Simulation summary

## clean Al(111), surface Al atom (bonded to 9 Al, and to O of the adsorbate; level with the adsorbate-free surface's top heavy atom; one of 2 alike) beside reacted NO (split into N (on Al) and O (on Al)), coverage 0.91 per nm²
r2SCAN+rVV10 results
remark: other products may be lower
shortest bond length Al-Al: 2.76 Å
longest bond length Al-Al: 2.99 Å
bond length Al-O (to the adsorbate): 1.83 Å